Calculated properties

Within DFT-PBE, Fe3Co2Ni (Cmmm) (-1% biaxial strain in the (001) plane) is found to have a longest distance from Fe to its first shell of neighbours of 3.068 Å and a strain normal to the (001) plane of 1.676 %. WFe (Cmmm) (-2% uniaxial strain along [001]) was studied in DFT-PBEsol, where its longest distance from Fe to its first shell of neighbours equals 3.164 Å and its mean transverse strain equals 0.568 %. Within DFT-PBEsol, MnFeCoNi5 (Pmm2) (+1.2% biaxial strain in the (001) plane) is found to have a longest distance from Fe to its first shell of neighbours of 2.507 Å and a strain normal to the (001) plane of -1.418 %. Within DFT-PBE, Fe3Ni2 (C2/m) (-0.75% uniaxial strain along [001]) is found to have a longest distance from Fe to its first shell of neighbours of 2.859 Å and a mean transverse strain of 0.140 %.